DFT results

amorphous silicon-nitrogen (42.9 at.% Si and 57.1 at.% N), Niᵢ, mean value for the sites sampled by hybrid DFT (HSE06) (remark: this method missed its lab check in oxides; a learned potential made the glass) -> +2 → +1 charge transition level above the valence band top, atoms fixed in the relaxed structure of charge state +2 1.82 eV, Ec − E_vert(+2→+1) 2.39 eV, +1 → +2 charge transition level above the valence band top, atoms fixed in the relaxed structure of charge state +1 0.20 eV, Ec − E_vert(+1→+2) 4.03 eV, 0 → +1 charge transition level above the valence band top, atoms fixed in the relaxed structure of charge state 0 0.67 eV, Ec − E_vert(0→+1) 3.54 eV
amorphous Y–O (40 at.% Y and 60 at.% O), Alᵢ, averaged over sites, Fermi level at top of valence band, aluminum in equilibrium with its fcc metal by DFT (r2SCAN) (remark: the same calculation in HSE06 failed its lab check; a learned potential made the glass) -> formation energy of the defect with charge +3 -8.33 eV, formation energy of the defect with charge +2 -4.70 eV, formation energy of the defect with charge +1 -1.77 eV
amorphous Sn₀.₆₉Zn₀.₂₅Ga₀.₀₆O₁.₇₂ by r2SCAN+rVV10 (remark: a learned potential made the glass; this method failed its lab check; its conductivities tend to be low) -> 600 K thermal conductivity by the Allen-Feldman (AF) method 0.947 W m⁻¹ K⁻¹
amorphous Ge₀.₄Te₀.₄₂Se₀.₁₈ by r2SCAN+rVV10 (remark: a learned potential made the glass; this method failed its lab check; its conductivities tend to be low) -> 100 K thermal conductivity by the Allen-Feldman (AF) method 0.137 W m⁻¹ K⁻¹, 150 K thermal conductivity by the Allen-Feldman (AF) method 0.143 W m⁻¹ K⁻¹, 200 K thermal conductivity by the Allen-Feldman (AF) method 0.145 W m⁻¹ K⁻¹, 250 K thermal conductivity by the Allen-Feldman (AF) method 0.147 W m⁻¹ K⁻¹, 400 K thermal conductivity by the Allen-Feldman (AF) method 0.148 W m⁻¹ K⁻¹, 500 K thermal conductivity by the Allen-Feldman (AF) method 0.148 W m⁻¹ K⁻¹